[rev-vdW-DF2//r²SCAN+rVV10] β-Si3N4(0001) functionalized with 6.0 NH2 and 6.0 NH per square nanometer, reaction B-N-H* + Ti(NMe2)4 → B-N-Ti(NMe2)3* + HNMe2 (next cycle's ligand exchange; following N-H* + BCl3 → N-BCl2* + HCl and then N-BCl2* + NH3 → N-BCl(NH2)* + HCl and then N-BCl(NH2)* + NH3 → N-B(NH2)2* + HCl; the grafted B is bonded to one NH of the surface), 1.50 nm² cell (remark: r2SCAN+rVV10 missed its lab check on barriers): barrier height ΔE‡ referenced to the adsorbed reactant state = 0.62 eV, transition-state energy relative to the separated reactants = -0.03 eV, Ea,rev (from adsorbed products) = 0.79 eV, overall activation energy (maximum energy increase from any state to any later state, including desorption) = 0.62 eV
[ωB97M-V/SMD//B3LYP-D4] first intermediate in the aqueous cleavage of the Si-N bond of Si(NHSiH3)(OH)2-NHSiH3 (a cluster model of silicon nitride) by F⁻ with NH4⁺, 3 further explicit waters, etchant at 1 mol/L, its parts already together, associative path; at this point: adduct: Wiberg bond index of the Si–N bond to the leaving group = 0.75, IAO charge on the central Si atom = 1.80 e, IAO atomic charge on the departing N atom = -1.18 e, Wiberg index of the Si–F bond just formed = 0.38